Calculated properties

According to r²SCAN, CaCu3Ga2 (P6/mmm) has a shear modulus of 45 GPa and a Young's modulus E of 117 GPa.
According to r²SCAN, Mg₂OS (Pmmn) has a compression modulus of 100 GPa.
According to r2SCAN+rVV10, the (11-20) surface of LaAgZnAs2 (P3m1) has a surface energy σ of 0.92 J m-2.
According to r2SCAN+U, Co₂P₂O₇ (P2₁/c) has a heat of formation of -2.13 eV/atom.
According to r²SCAN, Ba₃Ir(CN)₃ (P6₃/m) has a shear modulus of 22 GPa and a Young's modulus E of 58 GPa.
According to r2SCAN+rVV10, CaY₄Hg₂Te₂ (Cmce) has a heat of formation of -1.03 eV/atom.
At the r²SCAN level, the Zn₂SnS₄(1 0 0) surface (I4̄2m) shows a surface energy σ of 0.43 J m-2.
According to r²SCAN, the BaCu₂Te₂(2 1 0) surface (Pnma) has a surface energy σ of 0.41 J m-2.